Compound; Symmetry; Case; Theory; Remark; Result
monoclinic Nb3V2Te4; P2/m, no. 10; -; r²SCAN; -; "ρ 5.26 g/cm3; E_compound − E_competing phases 78 meV atom⁻¹; E_coh per atom 4.64 eV per atom; density of states at the Fermi level 0.28 per eV per atom"
triclinic MgReO3; P-1, no. 2; -; HSE; -; formation enthalpy -1.96 eV per atom
orthorhombic Ca2Os2O7; Imm2, no. 44; -; r²SCAN; -; bulk modulus B0 167 GPa
trigonal MnWO4(SeO3); P-3, no. 147; -; r2SCAN+U+rVV10; -; formation enthalpy -1.63 eV per atom
monoclinic MnFe2F9; C2/c, no. 15; -; r2SCAN+U; -; formation enthalpy -2.66 eV per atom
Zr2Se5; Pmmn; -; r2SCAN+rVV10; -; total magnetic moment per atom 0.00 μB per atom
monoclinic CuAu5Se3; P2_1/m, no. 11; -; r2SCAN+rVV10; -; formation enthalpy -0.04 eV per atom
orthorhombic Mn4SiB2; Cmmm, no. 65; -; r2SCAN, by a search for non-collinear orders; -; total magnetic moment allowing for noncollinear order 0.00 μB per formula unit
hexagonal Ni5Zn; P-62m, no. 189; -; r²SCAN; -; average volume per atom 10.8 A^3/atom
Sc5Zr2S8; I4/mmm; -; r2SCAN+rVV10; -; "G-modulus 60 GPa; Young's modulus (Y) 151 GPa"
trigonal BiMnV2Te2; P-3m1, no. 164; -; r2SCAN+rVV10; -; formation enthalpy -0.35 eV per atom
monoclinic Bi10Fe8O27; Cm, no. 8; -; r2SCAN+U; -; "maximum on-site magnetic moment 3.79 μ_B; magnetization 0.00 T; E(lowest non-FM order) − E(FM) -131 meV per magnetic atom"
monoclinic Zn2CoMnO4; Pc, no. 7; -; r2SCAN+U; -; bulk modulus B0 139 GPa
monoclinic AlHfVO6; P2_1/m, no. 11; -; r²SCAN; -; average volume per atom 11.0 A^3/atom
triclinic CaLaThB3N6; P-1, no. 2; gap: G0W0, wavelength: 320, thickness: 500; r2SCAN+rVV10; -; theoretical Kane energy parameter of the lowest vertical band-to-band transition 0.06 eV
monoclinic ScGaO; Pc, no. 7; -; r²SCAN; -; "ρ 5.06 g/cm3; E_compound − E_competing phases 79 meV atom⁻¹; E_coh per atom 5.53 eV per atom; density of states at the Fermi level 0.14 per eV per atom"
orthorhombic Ca2RuNbO7; Ima2, no. 46; (101)-oriented surface; r²SCAN; may be polar; surface energy 1.11 J/m2
rhombohedral Sr2RuIO6; R-3, no. 148; -; r²SCAN; -; theoretical VBM–CBM gap 1.06 eV
monoclinic Mn22CoB6; C2, no. 5; -; r²SCAN; the magnetic order is undecided; total magnetic moment per atom 0.00 μB per atom
hexagonal TiCrGe; P-62m, no. 189; (20-21)-oriented surface; r²SCAN; -; vacuum work function 4.15 eV
monoclinic AuScTe3; C2/m, no. 12; -; r2SCAN+rVV10; -; formation enthalpy -0.68 eV per atom
monoclinic NbVAsP; P2_1/m, no. 11; (101)-oriented surface; r²SCAN; -; surface energy 1.45 J/m2
Na2BaSnTe4; I-42m; -; r2SCAN+rVV10; -; "ρ 4.65 g/cm3; E_compound − E_competing phases 11 meV atom⁻¹; E_coh per atom 3.29 eV per atom"
Cu4Ti3O8; P2/m; (110) surface; r²SCAN; -; surface energy 0.76 J/m2
rhombohedral Ca2NiMoO6; R3, no. 146; -; r2SCAN+U; -; average volume per atom 12.4 A^3/atom
trigonal ordered ZnGaAlAs2Se0.5S0.5; P3m1, no. 156; (11-20)-oriented surface; r²SCAN; -; surface energy 0.67 J/m2
Ruddlesden-Popper Ba2ZrO4; I4/mmm; -; G0W0 from HSE06; -; "minimum direct energy gap Eg from HSE06-based G₀W₀ 5.79 eV; smallest vertical gap relative to the band gap Eg, both from HSE06-based G₀W₀ 0.20 eV"
orthorhombic chromium orthovanadate; Pmn2_1, no. 31; couplings: orders-hse06, transition: Curie, tesla: 5; HSE06 fit to orders, Monte Carlo; -; Curie point from an HSE06 fit to magnetic orderings 24 K
orthorhombic CuRh2O6; Pnnm, no. 58; -; r2SCAN+U+rVV10; -; total magnetic moment per atom 0.00 μB per atom
triclinic TiMoO4F2; P1, no. 1; -; HSE; -; theoretical VBM–CBM gap 3.95 eV
rhombohedral Pm3Yb3TlPbN2; R-3m, no. 166; -; r2SCAN+rVV10; "4f moments left out; the magnetic order is undecided"; total magnetic moment per atom 0.01 μB per atom
Ti2Nb3Te4; C2/m; no spin; r²SCAN; -; formation enthalpy -0.62 eV per atom